1. melt-quenched amorphous InGaZnO4 (quench rate 3 K/ps), O atom (bonded to 1 In, 2 Ga and 1 Zn at 1.89 to 2.45 Å), pristine structure from quench run 4: HSE06 on r2SCAN geometries (remark: such values missed their lab check; a learned potential made the glass) ¹⁷O quadrupolar coupling constant C_Q 3.21 MHz
2. amorphous indium zinc oxide with an atomic In:Zn ratio of 1:1, O atom (bonded to 1 In and 3 Zn; 2.96 Å from the defect) at interstitial H (charge -1; as H on metal; nearest metals Zn at 1.7 Å, In at 1.8 Å, Zn at 2.7 Å, Zn at 2.8 Å and Zn at 2.8 Å): DFT-r2SCAN (remark: such values missed their lab check; a learned potential made the glass; usually not the lowest form at this charge) ¹⁷O quadrupolar coupling constant C_Q 2.56 MHz, electric-field-gradient (EFG) asymmetry η 0.73